Formula & Space group & Case & Method & Remark & Result \\
\hline
tetragonal HfPd5In4(110) slab & P4/mmm, no. 123 & slab thickness = 9.4 Å & r²SCAN+SOC & doubtful & density of states within about 0.2 eV of the Fermi level 0.394 states/eV per atom \\
tetragonal Co3Pt(100) slab & I4/mmm, no. 139 & slab thickness = 3.6 Å & PBEsol & - & density of states within about 0.2 eV of the Fermi level 1.194 states/eV per atom; spin polarisation near the Fermi level -70.10 %; largest spin moment on one atom 1.935 μB \\
tetragonal FeRh2Pt(100) slab & I-4m2, no. 119 & slab thickness = 3.8 Å & r2SCAN & - & density of states within about 0.2 eV of the Fermi level 1.040 states/eV per atom; spin polarisation near the Fermi level -35.05 %; largest spin moment on one atom 3.396 μB \\
TiMoN & I41md & (110) surface, 7.4 Å film & PBEsol & - & density of states within about 0.2 eV of the Fermi level 0.839 states/eV per atom \\
tetragonal Mg4RhNi(100) slab & I422, no. 97 & slab thickness = 12.4 Å & r²SCAN+rVV10 & doubtful & density of states within about 0.2 eV of the Fermi level 0.401 states/eV per atom \\
trigonal BaInTeO6(11-20) slab & P312, no. 149 & slab thickness = 10.9 Å & MS0 & - & density of states within about 0.2 eV of the Fermi level 1.114 states/eV per atom \\
PdCu5 & Cmmm & (100) surface, 7.3 Å film & PBEsol & doubtful & density of states within about 0.2 eV of the Fermi level 0.371 states/eV per atom \\
V3Ga2 & - & (100) thin film, roughly 10 angstroms thick & PBEsol & - & density of states within about 0.2 eV of the Fermi level 0.932 states/eV per atom \\